| crystal | symmetry | case | functional | D(E) averaged from about 0.2 eV below to about 0.2 eV above E$_{F}$ [states/eV per atom] |
|---|---|---|---|---|
| Se$_{3}$Zn$_{4}$ | R$\bar{3}$m | - | LDA | 0.379 |
| Ti3VB4 | Cm | -0.75% uniaxial strain along [100] | TM | 0.484 |